- germanium-I, As-vacancy complex (AsGe–VGe), at the measured lattice, charge 0, spin 1/2, about Cs symmetry, nucleus: Ge with 4 Ge at 2.44 to 2.47 Å, 4.19 Å from the atom with the most spin, mean of 2 alike: HSE06 (remark: probably depends on the cell's size; sensitive to the k-mesh; rough, as it's sensitive to the k-mesh; the isotropic part lacks core polarization) isotropic component of the germanium-73 hyperfine tensor -6.64 MHz, ⁷³Ge axial hyperfine parameter b (defined by A∥ = a + 2b) -2.46 MHz